Computed values

At the r2SCAN + T-matrix and Boltzmann transport level, a substitutional fluorine impurity at the carbon site in 4H-silicon carbide (4H phase, F displaced from the C h site on relaxation, +1 charge state, without scattering by free carriers, isotropic average) (remark: this method missed its lab check on dopants that give free carriers; the defect's scattering is probably a little low) shows a defect concentration for a 10% reduction in lattice thermal conductivity at 300 K of 2.3e+18 cm⁻³ and a defect concentration for a 50% reduction in lattice thermal conductivity at 300 K of 4.5e+19 cm⁻³.